Calculated properties

Q: What does PET-OMat-S (machine-learned potential) give for Hf2InN [P63/mmc] (remark: without LO-TO splitting)?
A: The top zone-centre optical mode is 517 cm⁻¹.